DFT results

When V4Pt [Fmmm] (at 12 GPa) is calculated with AM05, the DOS within ~0.2 eV of EF is 1.083 states/eV per atom.
When Ge3Si2C [Cm] (ε_biax = -1% in the (001) plane) is calculated with r2SCAN, the DOS within ~0.2 eV of EF is 0.064 states/eV per atom, the strain energy Es is 2.615 meV/atom and the average of the two in-plane principal stresses (tension taken as positive) is -2.314 GPa.